RPBE//r2SCAN+rVV10 gives the removal of one surface atom as AlCl3(g) on rearranged OH-bearing amorphous Al2O3 slab with 3.6 Cl atoms per nm² in place of OH (lateral cell area of 1.11 nm²) (remark: not checked against measurements; a rebuilt layer, which a real surface needn't reach; an upper bound; one patch of a glass that a learned potential made) a ΔE_removal at the most favorable site found, with any ligands drawn from the surface of 4.68 eV.
rev-vdW-DF2 predicts that W_4 cluster on the bare (0001) surface of hexagonal La2O3 (best structure from the search, no reaction with the substrate) (remark: the same calculation in r2SCAN+rVV10 missed its lab check) has a binding energy per atom relative to isolated adatoms (positive = bound) of 2.60 eV, an adatom detachment energy (one atom, final state an isolated adatom) of 3.65 eV, an energy per atom relative to the bulk metal of 3.25 eV, a per-atom atomization energy of the supported cluster, to free atoms and the bare surface of 5.48 eV and an E_2 + E_2 − EN (adsorbed clusters, N the total number of atoms) of 4.22 eV.
optB88-vdW//rev-vdW-DF2 gives the cleavage of CF2C(O)CC(CF3)O* into CF2C(O)CC(CF2)O* and F* on Al/Cu-terminated η2-CuAl(001) (setting with b shortest and a longest) (remark: the same calculation in rev-vdW-DF2 missed its lab check) a reaction barrier measured from the adsorbed reactant of 0.40 eV.
r2SCAN ΔSCF on r2SCAN+rVV10 geometries gives a Zr atom (in Cl3Zr; bonded to 3 Cl, and to 2 F and O of the surface) of reacted ZrCl4 (split into Cl3F2Zr (with F2 from the slab, on O and Zn) and Cl (on Zn)) on fluorinated ZnO(10-10) (wurtzite) with F at 11.9 per nm² (θ = 0.75 nm⁻²) (remark: not checked against measurements; the surface is metastable, as it has a lower form; other products may be lower; less sure, as electrons probably drifted into a level that the hole pulls down; less sure for a transition metal in a compound) a shift in Zr 3d5/2 core ionisation energy relative to zirconium attached to 4 Cl in ZrCl4 gas of 0.13 eV and a final-state contribution to the Zr 3d5/2 core-level shift relative to Zr bonded to 4 Cl in gas-phase ZrCl4 of -0.98 eV.
rev-vdW-DF2 on r2SCAN+rVV10 geometries predicts that the reaction Na-O + NH3 → Na-NH2 + H-O of one molecule with one Na-O bond in amorphous Na2Si2O5 (at one 2.27 Å bond picked for a low transition state, with the attacked Na bonded to 4 O, and the leaving O to 1 Si and 3 Na at angles of 88°, 120° and 139° to the bond) (remark: barely checked against measurements; a learned potential made the glass; other bonds change too; probably about 0.2 eV too low, to judge by coupled cluster on molecules; the search is unsure in glasses with a metal; a higher saddle may lie on the way) has an activation energy relative to the molecule's lowest-energy state next to the bond of 1.22 eV.
r2SCAN-D4//ωB97X-D3(BJ) gives the gas-phase ion-pair formation e⁻ + GaCp3 → GaCp2⁺ + Cp⁻ + e⁻ (remark: not checked against measurements) a 0 K thermochemical limit for the reaction of 6.59 eV.
rev-vdW-DF2 gives the surface reaction SiH3Cl* → SiH2Cl* + H* on nickel-terminated δ-Ni2Si(100) (axes b < a < c) precovered with 5.7 chlorine atoms/nm² (simulation cell of 1.05 nm² in the surface plane) (remark: this method missed its lab check on clean surfaces' barriers; the barrier may be too high, as the path starts above the reactants' lowest state) a reverse activation barrier from the separately adsorbed products of 0.60 eV, an ETS relative to the gas-phase reactant of -1.05 eV and a TS energy shift, covered minus clean surface, gas-referenced of 0.76 eV.
rev-vdW-DF2 predicts that Co_6 on hydroxylated monoclinic HfO2(-111) (2.3 terminal, 2.3 bridging OH per nm²) (before reaction with the surface) (remark: the same calculation in r2SCAN+rVV10 missed its lab check; rests on an intact structure that is metastable against reacting with the surface) has an energy of the heaped or upright form relative to the flat-lying form of -0.69 eV.
r2SCAN+rVV10 predicts that the reaction O-SiMe2(NMe2)* + O → O-SiOMe(NMe2)* + Me (ligand's substitution by a radical; following O-H* + SiMe2(NMe2)2 → O-SiMe2(NMe2)* + HNMe2; the grafted Si is bonded to one O of the surface) on (101) face of α-cristobalite (SiO2) bearing 4.9 single silanols (≡Si–OH) per square nanometre (periodic cell with a 1.63 nm² cross section) has an energy of the slab's highest occupied state with respect to vacuum prior to reaction of -6.13 eV, a vacuum-referenced LUMO level of the slab prior to the reaction of -1.00 eV, a highest occupied orbital energy E_HOMO of the reacted slab (vacuum level at zero, any gaseous product desorbed) of -6.83 eV and a slab ε_LUMO referenced to the vacuum level (after the step, any evolved gas removed) of -5.21 eV.
RPBE-D3//r2SCAN+rVV10 gives GaMe3 adsorbed on GaN(10-10), with one OH on each top Ga and one H on each top N (coverage 1.01 per nm², intact) (remark: not checked against measurements) an E_slab+ads − E_slab − E_ads,free of -0.75 eV.
PBEsol on rescaled r2SCAN geometries gives interstitial C in TiB2 [P6/mmm] (most stable site, C taken from diamond) (remark: not checked against measurements) an energy of solution ΔE_sol (ZPE not included) of 6.01 eV.
r2SCAN meta-GGA gives an O atom (bonded to 3 In and 1 Ga; 3.54 Å from the defect) at interstitial H (charge -1; as a hydroxyl; nearest metals Ga at 2.4 Å, In at 2.5 Å, In at 2.6 Å, In at 2.6 Å and In at 2.9 Å) in a-InGaO (In:Ga = 2:1) (remark: not checked against measurements; a learned potential made the glass; it may ionize in a larger cell; metals trap two of the electrons, and in HSE06 such forms are almost never as stable as charge +1; without the cell's charged background, about 0.2 eV higher per unit of positive charge; with the core hole its sign may differ) a ΔEB(O 1s, initial state) with respect to the pristine-film O average of 0.05 eV and a change in the atom's initial-state O 1s binding energy on introducing the defect of 0.02 eV.
HSE06 on r2SCAN geometries predicts that a Ga atom (bonded to 4 O and 1 H; to 4 O without the defect; 1.95 Å from the defect) at an O vacancy with one H 2.9 Å away (charge -1; as H on metal; the missing O was bonded to 3 In; the metals nearest to the vacant site are In at 1.9 Å, In at 1.9 Å, In at 2.0 Å, Zn at 2.9 Å and Ga at 3.5 Å) in a-InGaZnO4 obtained at a quenching rate of 3 K ps⁻¹ (remark: such values missed their lab check; a learned potential made the glass; metals trap two of the electrons, and in HSE06 such forms are almost never as stable as charge +1; includes a lasting rearrangement of the glass) has a C_Q(⁷¹Ga) of 6.4 MHz.
r2SCAN+rVV10 gives a neutral S atom on P's site in GaP(001)-(2×2), H-covered (dimers with one H each, 1.18 nm² simulation cell) (remark: this method missed its lab check) a segregation energy from the ninth to the seventh atomic layer (negative if favourable) of -0.02 eV.
r2SCAN molecular dynamics gives the recoil ejection of Al from the surface of initially adsorbate-free Al(110) slab with O added at an areal density of 6.7 nm⁻² (kick along the outward normal to Al, 7 Al-Al and 4 Al-O bonds to the surface, 1.75 Å below the highest atom, 0.90 nm² cell at 0 K, one trajectory at 8.683 eV recoil) a strongest attractive force pulling the aluminum atom back towards the surface of 3.88 eV/Å, a height gained by the aluminum atom at the force maximum of 1.34 Å, an outgoing angle θ_out measured from the normal as the Al gets clear of the surface of 12 deg, an in-plane Ek of the Al recoil as it escapes the surface of 0.04 eV, a lattice kinetic energy as the departing Al atom clears the slab of 0.62 eV and a max. displacement in the slab as the Al gets clear of 0.86 Å.
r2SCAN+rVV10 gives the removal of one surface atom as SiF2(g) on (2×1)-reconstructed Si(100) with one Br on every dimer atom after Br→F exchange of 3.4 per nm² (lateral cell area of 1.18 nm²) (remark: not checked against measurements; an upper bound) a ΔE_removal at the most favorable site found, with any ligands drawn from the surface of 4.96 eV.
DD-PBE0 on HSE06 geometries gives H in an interstitial position neighboring a Ga-on-Si substitution in 4H-SiC (4H polytype, charge -1, spin 1/2, on the quasi-cubic site of Si, about Cs symmetry, nucleus: H with 3 Si at 1.95 to 2.00 Å and 3 C at 2.07 to 2.11 Å, part of the defect and with the most spin) (remark: this charge is never the stable one) a ¹H Fermi contact coupling of 1007 MHz, an electron–nuclear dipolar coupling A_dip of ¹H (A∥ = A_iso + 2A_dip) of 0.63 MHz and a Voronoi spin population of the atom of 0.466 electrons.
r2SCAN-D4//ωB97X-D3(BJ) predicts that gas-phase abstraction from TaI5 by GeH3 to form TaI4 and GeH3I (remark: the same calculation in ωB97M-V missed its lab check on transition metals' reaction enthalpies; strong spin-orbit coupling is left out) has a reaction enthalpy ΔHr (298 K) of -96.5 kJ/mol.
rev-vdW-DF2 predicts that a bilayer of H-WSTe (S-W-Te from the bottom) sliding from AbA BaB to AbA CbC stacking (bottom-up stacking notation, uppercase anions) (remark: not checked against measurements) has a lattice const. (fixed to the 1L value) of 3.346 Å.
HSE06 (partly with r2SCAN force constants) + T-matrix and Boltzmann transport gives N in an interstitial position in wurtzite BeO (q = -1, defect density 1×10²⁰ cm⁻³, without phonon-carrier scattering, orientational average) (remark: the same calculation in r2SCAN missed its lab check on dopants that give free carriers; the defect's scattering is probably a little low) a suppression of the phonon thermal conductivity at room temperature of 57 % and a 300 K thermal resistivity rise due to defects of 3.5 m K/kW.
rev-vdW-DF2 with spin-orbit coupling predicts that a bilayer of GaSe-type GaInTe2 (Te-In-Ga-Te from the bottom) on GaSe-type GaInTe2 (Te-Ga-In-Te from the bottom) in AbbA CbbC stacking (sites lettered from the bottom, anions in capitals) (remark: not checked against measurements) has a valence band maximum at 0.18 of the way from Γ to M relative to the upper vacuum level of -5.011 eV, a layer-resolved VBM weight (layer 1, numbered bottom to top) of 50 %, a layer-resolved VBM weight (layer 2, numbered bottom to top) of 50 %, a CBM energy at the Γ point referenced to the top-surface vacuum level of -4.319 eV, a wavefunction weight on layer 1 from the bottom at the conduction band edge Ec of 50 % and a wavefunction weight on layer 2 from the bottom at the conduction band edge Ec of 50 %.
r2SCAN+rVV10 gives a top Cr atom (originally bonded to 5 F) carrying 1 CH3 (the surface has 1 F fewer) on CrF3(01-12) at its fivefold site (1.27 nm² cell) a net Bader charge on the Cr atom of 1.84 e, a Σq_Bader over the ligands of -0.33 e, an outward displacement of the Cr atom of 0.24 Å, a d_min(Cr–surface) of 1.93 Å and a number of surface atoms still bonded to the Cr atom of 5.
ωB97M-V//r2SCAN+rVV10 with a CCSD(T) cluster correction predicts that the etch step (*N)SiF3 + HCl(g) + H2O(g) → *NH + H2O(g) + SiClF3(g) (HCl breaking the last Si-N back bond, with H2O as the proton's relay; once the site has reacted with 2 HF; the site also has a dative bond) on β-Si3N4(0001) surface with 6.0 NH2 and 6.0 NH groups per nm² (lateral cell area of 1.50 nm²) (remark: not checked against measurements; a proton is already shared or passed in the adsorbed state; the reference surface relaxed to a lower form) has an E_ads of both molecules together before reaction (negative if bound) of -1.37 eV.
r2SCAN meta-GGA predicts that a Be-on-Nb substitution in NbC [Fm-3m, No. 225] (remark: not checked against measurements) has a solution energy of Be relative to bulk Be and bulk Nb of 3.16 eV.